CrNaCs₂O₄ in P2₁, No. 4; r2SCAN+U; hole mass (at 16° from the normal to the bc plane): 9.5 m_e; hole mass (at 16° from c): 17 m_e; hole mass (along b): 40 m_e
KPaVO5 in C2/c; DFT (r2SCAN); hole mass (at 10° from a): 5.2 m_e; hole mass (at 10° from the normal to the ab plane): 12 m_e; hole mass (along b): 16 m_e
CrNa₄O₅ in I4, No. 79; DFT (r2SCAN); hole mass (in the ab plane): 17 m_e; hole mass (along c): 23 m_e
C₄H₁₂Br₄CuN₂ in C2/c, No. 15; r2SCAN+rVV10; hole mass (along c): 2.9 m_e; hole mass (along b): 38 m_e
SnGeS3 in P21/c; r2SCAN+rVV10; hole mass (along b): 0.36 m_e; hole mass (at 2° from c): 1.2 m_e; hole mass (at 2° from the normal to the bc plane): 1.6 m_e
Cu₂GdNaF₈ in I422, No. 97; DFT (r2SCAN); hole mass (in the ab plane): 19 m_e
ZnMn₃O₁₃P₃ in P2₁/m, No. 11; r2SCAN+U; hole mass (along b): 1.3 m_e; hole mass (at 2° from the normal to the bc plane): 4.4 m_e; hole mass (at 2° from c): 20 m_e
KCuPdF6 in P2; DFT (r2SCAN); hole mass (along a): 6.7 m_e
YKF₄ in P3₁, No. 144; DFT (r2SCAN); hole mass (along c): 34 m_e
C₇H₄N₃OTl in P1̄, No. 2; r2SCAN+rVV10; hole mass (at 5° from the normal to the bc plane): 5.3 m_e; hole mass (at 4° from b): 7.3 m_e
LuPrO₃ perovskite; DFT (r2SCAN); hole mass (along a): 1.5 m_e; hole mass (along b): 2.2 m_e; hole mass (along c): 2.7 m_e
Rb₂Cs₂P₂O₇ in C2/m, No. 12; DFT (r2SCAN); hole mass (at 7° from a): 6.4 m_e; hole mass (along b): 12 m_e